SCAN run on ZnPSeS2, neutral Se antisite on the S site in a sheet, 30-atom cell finished: ionization energy = 6.01 eV
r2SCAN+rVV10 run on In2Sn3S7 in P2_1/m, monoclinic, neutral missing Sn atom (site 1 of 3), 48-atom cell finished: calculated largest gap near EF = 0.474 eV, calculated energy of the lowest unoccupied state relative to the highest occupied state = 0.374 eV